With HSE06-D3(BJ)//r2SCAN+rVV10, we obtain for the etch step (*Si)3CH + HF(g) → (*Si)3CF + H2(g) (HF replacing H) on hydrogen-terminated 4H-SiC(000$\bar{1}$) with one C-H bond per top-layer C atom (periodic slab with a lateral area of 0.98 nm²) (remark: r2SCAN+rVV10 missed its lab check on barriers; on the hexagonally stacked one of this polytype's two terraces) an energy barrier from the adsorbed reactants to the transition state of 4.29 eV, an E$_{TS}$ (relative to separated reactants) of 4.10 eV and a reverse barrier height measured from the adsorbed product state of 2.62 eV.

Calculations on vacancy-assisted Pt migration in Hf [P6$_3$/mmc] (replacing hafnium, with a hafnium-site vacancy as its partner) with optB86b-vdW on r2SCAN geometries (remark: the same calculation in r2SCAN missed its lab check on differences between solutes) yield a diffusion activation energy at the equilibrium vacancy concentration of 3.04 eV and an activation energy for diffusion with a frozen-in vacancy concentration of 0.72 eV.

Calculations on outward P diffusion at the Si-terminated (112) surface of tetragonal MoSi$_2$ (1.2 at./nm² of P, subsurface-to-surface migration between the most stable sites, starting depth up to 2.15 Å) with BEEF-vdW + harmonic transition-state theory on rescaled rev-vdW-DF2 geometries and vibrations (remark: not checked against measurements; a host atom moved far off its site; metastable, as a structure with a displaced host atom lies over 1 eV lower; the saddle leads to a state with a displaced host atom) yield a decadic logarithm of the 200 °C rate coefficient in s⁻¹ of 12.4, a decadic logarithm of the 300 °C rate coefficient in s⁻¹ of 12.5 and a decadic logarithm of the 400 °C rate coefficient in s⁻¹ of 12.6.

With transition-state theory on r2SCAN+rVV10, we obtain for the reaction B-N + HBr → B-Br + H-N of one molecule with one B-N bond in SiBCN (amorphous, 8 at% H, model formula Si$_{28}$B$_{24}$N$_{54}$C$_8$H$_{10}$) (representative site, bond length 1.44 Å, first shell of attacked B: 2 N + 1 C, first shell of leaving N: 2 B + 1 Si at 98° and 129° to the bond) (remark: not checked against measurements; the glass is a bond-switching model; this glass's gap and easiest reactions may be those of defects; the attacked bond doesn't fully break; no tunnelling or back reaction) an intrinsic rate constant at 400 °C with the molecule in place at the bond (log10 of the value in s⁻¹) of 11.8, a log10 of the rate in s⁻¹, normalized per bond, at the equilibrium gas loading for 1 bar and 400 °C of -13.6, an intrinsic rate constant at 900 °C with the molecule in place at the bond (log10 of the value in s⁻¹) of 12.4 and a log10 of the rate in s⁻¹, normalized per bond, at the equilibrium gas loading for 1 bar and 900 °C of -5.7.

Calculations on Tc on Ga's site in zinc-blende GaAs [F-43m] (net spin 1 μB at charge +1 and 0 μB at charge 0) with DD-r2SCAN + one-dimensional multiphonon theory with HSE06 coupling (remark: other routes probably dominate; such values missed their lab check badly, and real capture can be far faster) yield a direct multiphonon hole capture cross-section at 300 K, charge state 0 of 4.2e-18 cm².

With r2SCAN on HSE06 geometries, we obtain for Sr$_{Hf}$–Ta$_{Hf}$ in HfO$_2$ [Pca2$_1$] (charge 0, spin 1/2, about C1 symmetry, nucleus: Hf with 7 O at 2.03 to 2.27 Å, 4.0 Å from the atom with the most spin) (remark: this charge is never the stable one; the electron may be partly the host's own) a local spin population from Voronoi analysis of 0.008 electrons.

Calculations on the homogeneous gas-phase protolytic reaction between SiF$_2$(CH$_3$)$_2$ and HF producing SiF$_3$CH$_3$ and CH$_4$ with r2SCAN-D4//ωB97X-D3(BJ) yield an enthalpy change from reactants to products at 298 K of -155.0 kJ mol⁻¹.

Calculations on one impact of a neutral 25 eV Ar atom on α-cristobalite SiO2(101) with 4.9 single silanols per nm², after adding 2.5 HF per nm² (incident along the normal, aimed at a point 0.1 Å from the highest Si atom, on a line that passes 0.65 Å from F 0.4 Å above the top and 0.10 Å from Si 1.1 Å below the top, slab at 0 K, at the moment of the greatest force on the projectile) with r2SCAN+rVV10 on r2SCAN geometries (remark: not checked against measurements; one trajectory, not a mean) yield a potential energy relative to the slab at rest and the projectile at infinity of 8.08 eV.

Calculations on LiRh$_3$ [Imm2] (no grain boundaries, completely diffuse surface scattering, orientation average) with RPBE + a Boltzmann size-effect model (remark: not checked against measurements; its bulk resistivity comes from a calculation that missed its lab check) yield an electrical resistivity at T = 295 K for a square cross-section interconnect line with 5 nm width of 30.2 micro-ohm cm, an electrical resistivity at T = 295 K for a square cross-section interconnect line with 10 nm width of 22.2 micro-ohm cm, an electrical resistivity at T = 295 K for a square cross-section interconnect line with 20 nm width of 18.3 micro-ohm cm and an electrical resistivity at T = 295 K for a square cross-section interconnect line with 50 nm width of 16.1 micro-ohm cm.

Calculations on an excess V atom in non-crystalline Cu$_{50}$Ta$_{50}$ (initially placed in the largest voids and relaxed, averaged over sites) with r2SCAN meta-GGA (remark: this method missed its lab check; a learned potential made the glass; single hops understate the barrier to diffusion) yield an activation energy of the lowest-barrier elementary jump of 1.00 eV.

With r2SCAN+rVV10, we obtain for a shorted FeCAP made of (001)-oriented Pca21 ZrO$_2$ and (100)-oriented, oxygen-terminated RuO$_2$ electrodes (8 cation planes thick, rutile RuO2 strained to fit the film, abrupt single-domain model, polarization counted from cubic fluorite, polarized from bottom to top, with one O moved from the film's outermost layer into the electrode at the bottom interface, one per 80 Å², neutral cell) (remark: this method missed its lab check; an electrode reconstructed; an energy is sensitive to spin; includes a change in the film far from the defect; the film's middle turned into the tetragonal phase) a film-to-electrode O transfer energy ΔE of 4.83 eV.

With r2SCAN meta-GGA, we obtain for cleavage through a sheet of Ni on Rh sites in the (111) plane of Rh [Fm-3m] (4.0 Ni per nm² or 1 per 4 primitive cells of the plane, neutral cell, cut between atomic planes 2.19 Å apart, with Ni on the relaxed surface after cleaving) (remark: r2SCAN probably overstates the clean faces' magnetism) a q$_{Bader}$(Ni) of 0.24 e, a d$_{min}$(Ni-Rh) of 2.612 Å, a signed perpendicular distance Δz of Ni above the outermost atom of the host of -0.04 Å and a local magnetic moment on Ni of 1.12 μ_B.

With DFT (PBEsol), we obtain for the band of the N-H stretch of weakly hydrogen-bonded NH bonded to Ru and Si (one mode per cell) at the reacting site after the step N-H* + RuCp2 → N-Ru(C5H5)* + CpH on NH$_2$/NH-terminated β-Si$_3$N$_4$(0001) (6.0 NH$_2$ nm⁻², 6.0 NH nm⁻²) (lateral cell size 1.5 nm²) (remark: the product may have lower forms) an average length of the stretching bonds of 1.023 Å.

Calculations on Al$_{0.75}$Sc$_{0.25}$N in the sodium chloride structure with Si occupying 2.08% of the cation positions and C occupying 2.08% of the anion positions (0 GPa, Al$_{35}$Sc$_{12}$SiCN$_{47}$ quasirandom supercell, single configuration) with r2SCAN+rVV10 yield an effective CN of N of 5.8, an average bond length of N of 2.073 Å, an effective CN of C of 5.6 and an average bond length of C of 2.066 Å.

Calculations on the band of the antisymmetric W-F stretch of F bonded to W (one mode per cell) at the reacting site before the step O-H* + O-WF5* → (O)2WF4* + HF (earlier: WF6 binds at O-H and loses F as HF) on amorphous InGaZnO$_4$ surface with 6.9 OH groups per nm² (lateral cell size 1.2 nm²) with r2SCAN+rVV10 (remark: one small patch, and a learned potential made the glass) yield an average length of the stretching bonds of 1.909 Å, a Cartesian spring constant between the bonded atoms along the internuclear axis of 17.3 eV/Å² and a fraction of the band's vibrational character from the assigned motion of 70 %.

Calculations on NbN [Fm-3m] (in biaxial tension in (111), equal strains in the plane, free along its normal) with DFT (PBEsol) (remark: not checked against measurements; in r2SCAN the structure is unstable, or nearly so, even before it's strained; earlier instabilities weren't tested) yield a first-peak true stress of the perfect crystal in biaxial tension of 36.2 GPa and a biaxial ε$_{eng}$ at σ$_{peak}$ of 13 %.